mTASK predicts that Cl$_\text{B}$ in trigonal SrPt$_{2}$B (space group P3$_{2}$12) (1 in 9) has a D(E) averaged from about 0.4 eV below to about 0.4 eV above E$_{F}$ of 0.270 states/eV per atom.